PBEsol ΔSCF on r2SCAN+rVV10 geometries run on clean RuAl(110) slab, surface Ru atom (bonded to H, 6 Al and 4 Ru; 0.1 Å above the adsorbate-free surface's top heavy atom; one of 2 alike) beside adsorbed atomic H, coverage 1.00 per nm² (remark: its lab check passed, but had no case like this) finished: Ru 3d5/2 BE shift from the substrate signal = -0.05 eV